Calculated properties

## Ni$_3$Si (space group Pm$\bar{3}$m), Sc$_{\mathrm{Si}}$ defect
optB86b-vdW on r2SCAN geometries results
remark: not checked against measurements
dissolution energy of Sc with elemental bulk Sc and Si as reference states: 0.41 eV